r²SCAN+rVV10 gives monoclinic In2GeS5 [C2/m] an atomic volume of 23 A^3/atom. r²SCAN+U predicts that orthorhombic Zn2FeScO5 [Pbam] has an atomic volume of 12 A^3/atom. r2SCAN predicts that orthorhombic SrLaAl [Pnma] has an atomic volume of 33 A^3/atom. r²SCAN+rVV10 predicts that SiAs2Se7 [P1] has an atomic volume of 29 A^3/atom.